Simulation summary

Formula; System; Functional; Remark; Result
gas-phase reaction SiClI3 → SiClI + I2; -; optB88-vdW//ωB97M-V; the same calculation in ωB97M-V missed its lab check on main-group barriers; activation enthalpy at 298 K (one step) 249.4 kJ/mol
gaseous GeF2Cl⁻; singlet, anion of: chlorodifluorogermyl radical; ωB97X-D3(BJ); -; zero-point energy 0.126 eV
one Li atom on suspended single-layer 1H-WSe2 with a pair of neighbouring V_Se in the upper face; binding site reached from above, in-plane periodic sheet, 79 atoms per cell excluding the adatom; r2SCAN+rVV10; -; "highest filled level relative to the vacuum (on the atom's side) -4.54 eV; lowest empty level relative to the vacuum (on the atom's side) -3.99 eV"
amorphous oxide with a metal composition of In:Ga:Zn = 1:4:1; "In atom (neighbours O at 2.13, 2.14, 2.15 and 2.20 Å; nearest metal Ga at 3.12 Å; 1.36 Å from the defect) at an O vacancy (charge +1; the missing O was bonded to 1 In and 2 Ga; nearest metals In at 1.4 Å, Ga at 1.8 Å, Ga at 3.2 Å, Ga at 3.3 Å and Ga at 3.4 Å)"; HSE06 on r2SCAN geometries; "a learned potential made the glass; this form is never the stable one in HSE06"; "net s spin on the atom (in its PAW sphere) 0.073 electrons; net p spin on the atom (in its PAW sphere) 0.054 electrons; net d spin on the atom (in its PAW sphere) 0.013 electrons"
elementary step Mo(C6H6)(NH3)* → Mo(C6H6)(NH2)* + H* on β-Mo2N(001) (Mo/N termination); -; harmonic transition-state theory on RPBE//rev-vdW-DF2; -; log10 of the backward rate constant in s⁻¹ (300 °C, per site at unit coverages) -5.2
aqueous reaction of HOCl with GeH2(GeH3)-GeH3 (a model cluster for germanium) that oxidizes the Ge–Ge bond; concerted oxidation with 3 additional explicit waters, etchant concentration 1 mol L⁻¹; ωB97M-V/SMD//B3LYP-D4; this method missed its lab check; "Gibbs energy of the reactant complex relative to the separated reactants (25 °C) 26.4 kJ/mol; Gibbs energy of the transition state relative to the separated reactants (2 Ge-O bonds form, Ge-Ge breaks, O-Cl breaks and H transfer, 25 °C) 145.7 kJ/mol; Gibbs energy of the product complex relative to the separated reactants (25 °C) -267.1 kJ/mol"
InGaZnO4 (amorphous, bare surface); "surface Ga atom (bonded to 3 O, and to N of the adsorbate; 1.9 Å below the adsorbate-free surface's top heavy atom) beside reacted Ti(NMe2)4 (split into C6H18N3Ti (on O and Zn) and C2H6N (on Ga)), θ = 0.86 nm⁻²"; r2SCAN on r2SCAN+rVV10 geometries; "one small patch, and a learned potential made the glass; other products may be lower"; "Bader charge of Ga (ground state) 1.80 e; Bader charge of Ga (with the core hole, counting its charge) 2.18 e"
free pair of neutral boron and nitrogen atoms; lowest-energy state found, classical scattering from the repulsive branch, as a function of c.m. collision energy; scalar-relativistic Hartree-Fock; not checked against measurements; "momentum-transfer cross section (at 100 eV) 1.14 Å²; momentum-transfer cross section (at 300 eV) 0.507 Å²; momentum-transfer cross section (at 1000 eV) 0.176 Å²; momentum-transfer cross section (at 3000 eV) 0.0552 Å²"
MoO2Cl2(ads) → MoO2Cl(ads) + Cl(ads) on Mo(110) at a H precoverage of 5.3 nm⁻²; surface cell area 1.12 nm²; rev-vdW-DF2; -; "Mo-Cl distance in the transition state (breaking bond) 3.09 Å; magnitude of the transition state's imaginary frequency (rigid slab) 123 cm-1; net Bader charge on the adsorbate in the transition state -2.35 e; zero-point correction to the forward barrier -0.02 eV"
gaseous Ta(OEt)⁻; quartet, anion of: ethoxotantalum; r2SCAN-D4//ωB97X-D3(BJ); the doublet is spin-contaminated, so the true gap may differ much; electronic energy of the doublet relative to the quartet 0.44 eV
reaction AlCl3* → AlCl2* + Cl* on Al-terminated θ-CuAl2(001) precovered with 15.7 Al per nm²; surface cell area 1.46 nm²; RPBE//rev-vdW-DF2; -; "activation barrier from the adsorbed reactant 0.21 eV; energy of the transition state relative to the gas-phase reactant -0.75 eV; energy of the transition state less that on the clean surface, both relative to the gas 0.12 eV"
Chevrel-phase Mo6Se8Tl; structure optimized with r2SCAN; LAK; -; mean Fermi velocity 1.64 ×10⁵ m/s